Within DFT (PBEsol), a neutral Al vacancy (site 6 of 6) in GaAl3As4 (P3m1) (64-atom cell) is found to have a largest single-site spin moment (m_max) of 0.232 μ_B.
the URuB4(010) surface (Cmmm) (4.7 Å slab) was studied in PBEsol+SOC, where its E_vac − EF equals 3.39 eV.